First-principles data

r²SCAN run on Y2Sc4InN7 (Imm2), neutral Sc vacancy (site 2 of 4), 28-atom cell (remark: doubtful: the moment doesn't fit the electron count, so bands are partly filled on this k-mesh) finished: net spin moment of the cell = 2.719 μB, largest spin moment on one atom = 0.493 μB
GGA-PBEsol run on CaLiSb (No. 62), substitutional Ni impurity at the Li site, 1 in 8 (remark: doubtful) finished: net spin moment of the cell = 0.256 μB, largest spin moment on one atom = 0.115 μB
GGA-PBEsol run on alpha-bismuth ferrite, substitutional Pd impurity at the Fe site, 1 in 6 finished: net spin moment of the cell = 4 μB, largest spin moment on one atom = 3.528 μB
r²SCAN+rVV10 run on zinc metasilicate (ZnSiO3) (No. 72), substitutional Sb impurity at the Si site, 1 in 8 finished: net spin moment of the cell = 1 μB, largest spin moment on one atom = 0.197 μB
r²SCAN+rVV10 run on FeO6Rb2Se2 (No. 166), substitutional Ag impurity at the Fe site, 1 in 4 finished: net spin moment of the cell = 13 μB, largest spin moment on one atom = 3.792 μB
GGA-PBEsol run on Al3AsPSb (No. 156), substitutional Ge impurity at the Sb site, under +2.4% of biaxial strain in the (0001) plane (on the ordered crystal's own axes), 1 in 4 (remark: doubtful: the moment doesn't fit the electron count, so bands are partly filled on this k-mesh) finished: net spin moment of the cell = 0.518 μB, largest spin moment on one atom = 0.076 μB
r²SCAN+D3(BJ)-ATM run on CsCu2Sc3Te6 (No. 12), neutral Te-site vacancy (next to 4 Sc), 36-atom cell (remark: doubtful: the moment doesn't fit the electron count, so bands are partly filled on this k-mesh) finished: net spin moment of the cell = 1.242 μB, largest spin moment on one atom = 0.139 μB
HSE06 run on Co2NiPd3 (No. 8), substitutional Ga impurity at the Ni site, 1 in 6 (remark: doubtful: the cells may be in different spin or electronic states, so their differences needn't come from the stated change) finished: net spin moment of the cell = 37.09 μB, largest spin moment on one atom = 2.471 μB
M05 run on Cs2US4 (I4/mmm), V substituting for U, 1 in 5 finished: net spin moment of the cell = 1 μB, largest spin moment on one atom = 0.285 μB
GGA-PBEsol run on chalcopyrite CdGeAs2 (I-42d), Mg substituting for Ge, 10% Mg (remark: doubtful) finished: net spin moment of the cell = 0.390 μB, largest spin moment on one atom = 0.025 μB
MS1 run on ZnC4H2O4 (No. 15), substitutional P impurity at the C site (next to 1 H), 12.5% P finished: net spin moment of the cell = 1 μB, largest spin moment on one atom = 0.323 μB
HSE06 run on Ga7As5Sb2 (Imm2), neutral As vacancy (site 1 of 3), 28-atom cell (remark: doubtful) finished: net spin moment of the cell = 0.250 μB, largest spin moment on one atom = 0.032 μB